DFT results

| crystal | case | functional | remark | result |
|---|---|---|---|---|
| a-InGaZnO4 (low density, 5.53 g/cc) | O atom (bonded to 2 In and 1 Zn; 3.94 Å from the defect) at interstitial H (charge +1; as a hydroxyl; nearest metals Zn at 2.5 Å, Ga at 2.7 Å, In at 2.8 Å, Zn at 2.9 Å and Zn at 3.0 Å) | DFT (r2SCAN) | not checked against measurements; a learned potential made the glass; without the cell's charged background, about 0.2 eV higher per unit of positive charge; with the core hole its sign may differ | O 1s XPS binding energy shift (initial-state approximation) referenced to the mean of all O sites in the defect-free film 0.00 eV; O 1s binding energy shift in the initial-state approximation, relative to the same atom without the defect 0.17 eV |
| tetragonal (P42/nmc) HfO2:Ba with Ba at a cation-site fraction of 6.25% and compensating V_O at an O-site fraction of 3.12% | film constrained in plane to the (001) net of the polar phase, biaxially strained by +2%, own lowest-energy orientation, alloy modeled by one Hf30Ba2O62 SQS | HSE06 on r2SCAN+rVV10 geometries | not checked against measurements; the tetragonal cell is distorted, and is tetragonal only on average | computed bandgap (counting any defect levels) 5.8 eV |
| SiClF* → SiCl* + F* step on the Si-terminated IrSi(011) slab (axes b < a < c) | - | rev-vdW-DF2 | - | F–Si distance in the transition state, breaking bond 2.20 angstrom; abs(ν_imag) at the TS, rigid slab 106 cm⁻¹; transition-state net Bader charge of the adsorbate 0.17 e; ZPE correction to the forward barrier -0.03 eV |
| Er-doped zinc-blende GaN (33.3% of cations replaced) | σ = 0, single SQS configuration, Ga32Er16N48 | DFT (LDA) | not checked against measurements | unit-cell edge length a 4.677 angstrom |